{"formula": "NO adsorbed on amorphous InGaZnO4 with 6.9 OH per nm²", "case": "coverage 0.86 per nm², intact", "xc": "RPBE-D3//r²SCAN+rVV10", "remark": "not checked against measurements; one small patch, and a learned potential made the glass; the surface is metastable, as it has a lower form", "adsorption energy (negative if bound) [eV]": -0.27}
{"formula": "bare Cu(111) surface versus a methylated amorphous SiO2 surface used to model SiOCH, with 2.8 Si-CH3 and 1.4 OH per nm²", "case": "initial uptake of RuO4 after the inhibitor butanoic acid (100 Pa; a full layer wherever it stays), precursor at 10 Pa", "xc": "transition-state theory on r²SCAN+rVV10 (no better than guessing on published processes)", "remark": "this method missed its lab check on sticking probabilities; first steps on ideal surfaces, not a film's selectivity; one patch of a glass that a learned potential made; the limits are for a further step that takes 1 s or no time; the slab may have a lower form; this approach missed its lab check on selectivity; uptake on Cu(111) is rough; uptake on SiOCH may be too low", "lower limit of log10 of the uptake rate on Cu(111) over that on SiOCH (350 °C)": -1.1, "upper limit of log10 of the uptake rate on Cu(111) over that on SiOCH (350 °C)": 0.9}
{"formula": "bare W(110)", "case": "reaction Mo(C6H6)2 → C12H11Mo* + H* (by C-H scission) at a full inhibitor layer of butanethiol (bound by BuSH → C4H9* + S* + ½ H2; 2.7 per nm²), less one molecule per cell,, 1.48 nm² cell, gas at 10 Pa", "xc": "transition-state theory on optB88-vdW//r²SCAN+rVV10", "remark": "not checked against measurements; a by-product's leaving isn't counted; a higher saddle may lie on the way; a spectator ligand has slipped on or left its metal; a structure isn't fully relaxed; an unconfirmed saddle; assumes that the H is carried off; other bonds change too; the inhibitors move aside, over an unknown barrier; with estimated vibrations", "log10 of the net rate per site in s⁻¹, ignoring competing reactions (150 °C)": 4.1, "log10 of the net rate per site in s⁻¹, ignoring competing reactions (250 °C)": 4.2, "log10 of the net rate per site in s⁻¹, ignoring competing reactions (350 °C)": 4.1}
{"formula": "SiI2CH3 on Mo(110)", "xc": "rev-vdW-DF2", "shortest bond from adsorbate I to surface Mo [Å]": 2.84, "longest C-H bond length within the adsorbate [Å]": 1.11, "C-Si bond length within the adsorbate [Å]": 1.90, "longest Si-I bond length within the adsorbate [Å]": 2.84}